First-principles data

At the r2SCAN+rVV10 level, one CO2 molecule in SiO<sub>2</sub> (amorphous, ordinary density, from bond switching) (at one cell's bottleneck, in a ring of 7 Si and 7 O atoms, centred 2.5 Å from the nearest atom of the undisturbed glass, closest contact O to O 2.49 Å, at the transition state) (remark: the glass is a bond-switching model) shows a harmonic wavenumber of the guest with the glass held still (highest mode) of 2420 cm-1, a harmonic wavenumber of the guest with the glass held still (2nd highest mode) of 1360 cm-1, a harmonic wavenumber of the guest with the glass held still (3rd highest mode) of 630 cm-1, a harmonic wavenumber of the guest with the glass held still (4th highest mode) of 630 cm-1, a harmonic wavenumber of the guest with the glass held still (5th highest mode) of 260 cm-1 and a harmonic wavenumber of the guest with the glass held still (6th highest mode) of 210 cm-1.